DFT results

Task: estimate the PET-MAD-S 1.6 (machine-learned potential) result for YNi₂Si₂(100) surface (space group I4/mmm) (5.9 Å film).
Answer: surface formation energy 1.9 J/m^2